Within LAK with a full core hole on r²SCAN geometries, an O atom (neighbours Ga at 1.80 Å (which has 4 O), Ga at 1.87 Å (4 O), Ga at 2.07 Å (5 O)) in amorphous Ga-Zn oxide (Ga:Zn = 2:1) (defect-free, quenched sample 5, rearranged to a lower form, 1 eV broadening, energy scale calibrated to ZnO's measured peak) (remark: such values missed their lab check; a learned potential made the glass) is found to have an O K-edge absorption threshold (taken at a cross-section of 0.25 Mb) of 532.27 eV, an intensity-weighted mean energy of the O K-edge absorption (528–548 eV) of 538.71 eV, a location of the 1st of 3 maxima in the O K-edge absorption cross-section of 534.0 eV, an energy of the 2nd of 3 maxima in the oxygen K-edge X-ray absorption spectrum of 536.1 eV and a position of the 3rd of 3 oxygen K-edge X-ray absorption peaks of 538.9 eV.
An O atom (neighbours Zn at 1.99 Å (which has 4 O), In at 2.03 Å (4 O), In at 2.09 Å (6 O)) in melt-quenched amorphous InGaZnO₄ (quench rate 270 K/ps) (defect-free, quenched sample 7, 1 eV broadening, energy scale calibrated to ZnO's measured peak) was studied in LAK with a full core hole on r²SCAN geometries (remark: such values missed their lab check; a learned potential made the glass), where its O K-edge absorption threshold (taken at a cross-section of 0.25 Mb) equals 531.03 eV, its intensity-weighted mean energy of the O K-edge absorption (528–548 eV) equals 537.96 eV, its location of the 1st of 3 maxima in the O K-edge absorption cross-section equals 533.0 eV, its energy of the 2nd of 3 maxima in the oxygen K-edge X-ray absorption spectrum equals 535.5 eV and its position of the 3rd of 3 oxygen K-edge X-ray absorption peaks equals 538.1 eV.
An O atom (neighbours Ga at 1.85 Å (which has 4 O), Ga at 1.89 Å (5 O), Ga at 1.92 Å (5 O)) in amorphous Ga2O3 (defect-free, quenched sample 6, 1 eV broadening, energy scale calibrated to ZnO's measured peak) was studied in r²SCAN with half a core hole (remark: such values missed their lab check; a learned potential made the glass), where its O K-edge absorption threshold (taken at a cross-section of 0.25 Mb) equals 532.75 eV, its intensity-weighted mean energy of the O K-edge absorption (528–548 eV) equals 539.70 eV, its location of the 1st of 4 maxima in the O K-edge absorption cross-section equals 534.7 eV, its energy of the 2nd of 4 maxima in the oxygen K-edge X-ray absorption spectrum equals 537.0 eV, its position of the 3rd of 4 oxygen K-edge X-ray absorption peaks equals 540.7 eV and its 4th peak energy in O K-XANES (of 4 peaks) equals 545.7 eV.
Within r²SCAN with half a core hole, an O atom (neighbours Ga at 1.85 Å (which has 4 O), In at 2.10 Å (6 O), In at 2.12 Å (5 O)) in amorphous 2:3:1 indium-gallium-zinc oxide (defect-free, quenched sample 4, 1 eV broadening, energy scale calibrated to ZnO's measured peak) (remark: such values missed their lab check; a learned potential made the glass) is found to have an O K-edge absorption threshold (taken at a cross-section of 0.25 Mb) of 531.62 eV, an intensity-weighted mean energy of the O K-edge absorption (528–548 eV) of 538.81 eV, a location of the 1st of 3 maxima in the O K-edge absorption cross-section of 533.1 eV, an energy of the 2nd of 3 maxima in the oxygen K-edge X-ray absorption spectrum of 538.1 eV and a position of the 3rd of 3 oxygen K-edge X-ray absorption peaks of 544.7 eV.
Within r²SCAN with a full core hole, an O atom (neighbours Zn at 2.07 Å (which has 4 O), In at 2.16 Å (5 O), In at 2.19 Å (6 O), In at 2.33 Å (6 O)) in a-InZnO (In:Zn = 5:1) (defect-free, quenched sample 3, 1 eV broadening, energy scale calibrated to ZnO's measured peak) (remark: such values missed their lab check; a learned potential made the glass) is found to have an O K-edge absorption threshold (taken at a cross-section of 0.25 Mb) of 531.71 eV, an intensity-weighted mean energy of the O K-edge absorption (528–548 eV) of 537.99 eV, a location of the 1st of 3 maxima in the O K-edge absorption cross-section of 533.2 eV, an energy of the 2nd of 3 maxima in the oxygen K-edge X-ray absorption spectrum of 534.5 eV and a position of the 3rd of 3 oxygen K-edge X-ray absorption peaks of 538.9 eV.
Within r²SCAN with half a core hole, an O atom (neighbours Ga at 1.84 Å (which has 4 O), Ga at 1.84 Å (4 O), Ga at 1.96 Å (5 O)) in a-GaZnO (Ga:Zn = 1:2) (defect-free, quenched sample 4, 1 eV broadening, energy scale calibrated to ZnO's measured peak) (remark: such values missed their lab check; a learned potential made the glass) is found to have an O K-edge absorption threshold (taken at a cross-section of 0.25 Mb) of 532.60 eV, an intensity-weighted mean energy of the O K-edge absorption (528–548 eV) of 539.50 eV, a location of the 1st of 2 maxima in the O K-edge absorption cross-section of 534.7 eV and an energy of the 2nd of 2 maxima in the oxygen K-edge X-ray absorption spectrum of 543.4 eV.
An O atom (neighbours Ga at 1.87 Å (which has 4 O), Zn at 1.94 Å (4 O), In at 2.13 Å (5 O); 2.86 Å from the defect) at an O vacancy (charge +2; the missing O was bonded to 1 In and 2 Zn; nearest metals Zn at 1.9 Å, Zn at 2.2 Å, Zn at 2.6 Å, In at 3.0 Å and In at 3.4 Å) in amorphous In-Ga-Zn oxide (In:Ga:Zn = 1:1:4) (1 eV broadening, energy scale calibrated to ZnO's measured peak) was studied in r²SCAN with a full core hole (remark: such values missed their lab check; a learned potential made the glass), where its O K-edge absorption threshold (taken at a cross-section of 0.25 Mb) equals 531.45 eV, its intensity-weighted mean energy of the O K-edge absorption (528–548 eV) equals 538.46 eV, its location of the 1st of 3 maxima in the O K-edge absorption cross-section equals 534.8 eV, its energy of the 2nd of 3 maxima in the oxygen K-edge X-ray absorption spectrum equals 536.8 eV and its position of the 3rd of 3 oxygen K-edge X-ray absorption peaks equals 544.9 eV.
An O atom (neighbours Ga at 1.83 Å (which has 4 O), Zn at 2.05 Å (4 O), In at 2.10 Å (6 O), Ga at 2.25 Å (5 O)) in amorphous 2:1:1 indium-gallium-zinc oxide (defect-free, quenched sample 6, 1 eV broadening, energy scale calibrated to ZnO's measured peak) was studied in r²SCAN with half a core hole (remark: such values missed their lab check; a learned potential made the glass), where its O K-edge absorption threshold (taken at a cross-section of 0.25 Mb) equals 532.31 eV, its intensity-weighted mean energy of the O K-edge absorption (528–548 eV) equals 538.91 eV, its location of the 1st of 2 maxima in the O K-edge absorption cross-section equals 535.0 eV and its energy of the 2nd of 2 maxima in the oxygen K-edge X-ray absorption spectrum equals 539.0 eV.
An O atom (neighbours In at 2.09 Å (which has 5 O), In at 2.14 Å (6 O), In at 2.20 Å (6 O), In at 2.31 Å (6 O)) in a-InGaO (In:Ga = 3:1) (defect-free, quenched sample 8, 1 eV broadening, energy scale calibrated to ZnO's measured peak) was studied in r²SCAN with half a core hole (remark: such values missed their lab check; a learned potential made the glass), where its O K-edge absorption threshold (taken at a cross-section of 0.25 Mb) equals 531.57 eV, its intensity-weighted mean energy of the O K-edge absorption (528–548 eV) equals 538.35 eV, its location of the 1st of 3 maxima in the O K-edge absorption cross-section equals 533.9 eV, its energy of the 2nd of 3 maxima in the oxygen K-edge X-ray absorption spectrum equals 538.9 eV and its position of the 3rd of 3 oxygen K-edge X-ray absorption peaks equals 540.6 eV.
Within r²SCAN with a full core hole, an O atom (neighbours Ga at 1.95 Å (which has 5 O), Ga at 2.10 Å (5 O), In at 2.14 Å (5 O), In at 2.17 Å (6 O); 2.45 Å from the defect) at an O vacancy (charge 0; the missing O was bonded to 1 In, 2 Ga and 1 Zn; nearest metals Ga at 1.5 Å, Zn at 1.7 Å, Ga at 2.3 Å, In at 2.3 Å and Ga at 3.5 Å) in amorphous In-Ga-Zn oxide (In:Ga:Zn = 1:4:1) (1 eV broadening, energy scale calibrated to ZnO's measured peak) (remark: such values missed their lab check; a learned potential made the glass) is found to have an O K-edge absorption threshold (taken at a cross-section of 0.25 Mb) of 532.10 eV, an intensity-weighted mean energy of the O K-edge absorption (528–548 eV) of 538.98 eV, a location of the 1st of 4 maxima in the O K-edge absorption cross-section of 533.5 eV, an energy of the 2nd of 4 maxima in the oxygen K-edge X-ray absorption spectrum of 538.2 eV, a position of the 3rd of 4 oxygen K-edge X-ray absorption peaks of 541.6 eV and a 4th peak energy in O K-XANES (of 4 peaks) of 546.0 eV.
Within r²SCAN with a full core hole, an O atom (neighbours Zn at 1.94 Å (which has 4 O), In at 2.04 Å (5 O), In at 2.05 Å (5 O); 3.08 Å from the defect) at an O vacancy (charge 0; the missing O was bonded to 2 In and 1 Zn; nearest metals Zn at 1.7 Å, In at 1.9 Å, In at 2.1 Å, In at 3.3 Å and Zn at 3.5 Å) in amorphous 2:1:3 indium-gallium-zinc oxide (1 eV broadening, energy scale calibrated to ZnO's measured peak) (remark: such values missed their lab check; a learned potential made the glass; it may ionize in a larger cell) is found to have an O K-edge absorption threshold (taken at a cross-section of 0.25 Mb) of 531.13 eV, an intensity-weighted mean energy of the O K-edge absorption (528–548 eV) of 538.55 eV, a location of the 1st of 2 maxima in the O K-edge absorption cross-section of 533.0 eV and an energy of the 2nd of 2 maxima in the oxygen K-edge X-ray absorption spectrum of 538.9 eV.
Within r²SCAN with half a core hole, an O atom (neighbours Ga at 1.82 Å (which has 5 O), Ga at 2.07 Å (6 O), In at 2.08 Å (5 O)) in a-InGaO (In:Ga = 1:5) (defect-free, quenched sample 1, 1 eV broadening, energy scale calibrated to ZnO's measured peak) (remark: such values missed their lab check; a learned potential made the glass) is found to have an O K-edge absorption threshold (taken at a cross-section of 0.25 Mb) of 531.79 eV, an intensity-weighted mean energy of the O K-edge absorption (528–548 eV) of 538.81 eV, a location of the 1st of 2 maxima in the O K-edge absorption cross-section of 534.0 eV and an energy of the 2nd of 2 maxima in the oxygen K-edge X-ray absorption spectrum of 538.4 eV.
Within r²SCAN with half a core hole, an O atom (neighbours Ga at 1.85 Å (which has 4 O), Ga at 1.86 Å (4 O), Zn at 2.10 Å (3 O); 3.36 Å from the defect) at an O vacancy (charge 0; the missing O was bonded to 2 Ga and 1 Zn; nearest metals Ga at 1.6 Å, Zn at 1.7 Å, Ga at 2.8 Å, Zn at 3.0 Å and Ga at 3.2 Å) in a-GaZnO (Ga:Zn = 1:1) (1 eV broadening, energy scale calibrated to ZnO's measured peak) (remark: such values missed their lab check; a learned potential made the glass) is found to have an O K-edge absorption threshold (taken at a cross-section of 0.25 Mb) of 532.15 eV, an intensity-weighted mean energy of the O K-edge absorption (528–548 eV) of 539.01 eV, a location of the 1st of 3 maxima in the O K-edge absorption cross-section of 538.7 eV, an energy of the 2nd of 3 maxima in the oxygen K-edge X-ray absorption spectrum of 543.9 eV and a position of the 3rd of 3 oxygen K-edge X-ray absorption peaks of 547.1 eV.
Within r²SCAN with a full core hole, an O atom (neighbours Zn at 1.95 Å (which has 4 O), Zn at 1.99 Å (4 O), In at 2.07 Å (5 O), In at 2.20 Å (6 O)) in amorphous In-Ga-Zn oxide (In:Ga:Zn = 4:1:1) (defect-free, quenched sample 6, 1 eV broadening, energy scale calibrated to ZnO's measured peak) (remark: such values missed their lab check; a learned potential made the glass) is found to have an O K-edge absorption threshold (taken at a cross-section of 0.25 Mb) of 532.21 eV, an intensity-weighted mean energy of the O K-edge absorption (528–548 eV) of 538.46 eV, a location of the 1st of 2 maxima in the O K-edge absorption cross-section of 535.1 eV and an energy of the 2nd of 2 maxima in the oxygen K-edge X-ray absorption spectrum of 539.6 eV.
Within r²SCAN with half a core hole, a random O atom in amorphous In-Ga oxide (In:Ga = 2:1) (defect-free) (remark: such values missed their lab check; a learned potential made the glass) is found to have a mean O K-edge NEXAFS onset of the 7 sites having 3 In as bonded neighbours (threshold of 0.25 Mb, spectra broadened by 1 eV and calibrated to the experimental peak of ZnO) of 531.05 eV, an O K-edge absorption onset averaged over the 18 sites bonded to 3 In and 1 Ga (0.25 Mb threshold, 1 eV broadening, calibrated to the measured ZnO peak) of 531.87 eV, a mean O K-edge NEXAFS onset of the 12 sites having 4 In as bonded neighbours (threshold of 0.25 Mb, spectra broadened by 1 eV and calibrated to the experimental peak of ZnO) of 531.50 eV, an O K-edge absorption onset averaged over the 6 sites bonded to 1 In and 2 Ga (0.25 Mb threshold, 1 eV broadening, calibrated to the measured ZnO peak) of 532.45 eV, a spectral center of mass of the oxygen K-edge XAS within 528–548 eV, after 1 eV broadening and alignment to the measured ZnO peak, mean over 64 sites of 538.65 eV and an O K-edge XANES centroid energy (min. of 64 sites, range 528–548 eV, broadening 1 eV, calibrated to the expt. ZnO peak) of 537.93 eV.
An O atom (neighbours Zn at 1.99 Å (which has 4 O), Zn at 2.00 Å (4 O), Zn at 2.06 Å (4 O), In at 2.20 Å (4 O); 2.74 Å from the defect) at an O vacancy (charge +2; the missing O was bonded to 1 In and 3 Zn; nearest metals Zn at 2.3 Å, Zn at 2.3 Å, Zn at 2.5 Å, In at 2.5 Å and Zn at 3.1 Å) in a-InZnO (In:Zn = 1:3) (1 eV broadening, energy scale calibrated to ZnO's measured peak) was studied in r²SCAN with half a core hole (remark: such values missed their lab check; a learned potential made the glass; includes a lasting rearrangement of the glass), where its O K-edge absorption threshold (taken at a cross-section of 0.25 Mb) equals 531.28 eV, its intensity-weighted mean energy of the O K-edge absorption (528–548 eV) equals 538.58 eV, its location of the 1st of 3 maxima in the O K-edge absorption cross-section equals 533.4 eV, its energy of the 2nd of 3 maxima in the oxygen K-edge X-ray absorption spectrum equals 536.3 eV and its position of the 3rd of 3 oxygen K-edge X-ray absorption peaks equals 540.3 eV.